Task: estimate the r²SCAN+rVV10 result for a rhombohedral Ni3S2(10-11)/rhombohedral Bi4Te3(10-11) stack, coincidence cell 2.
Answer: closest atomic contact across the interface 2.53 Å and interface dipole potential 0.163 eV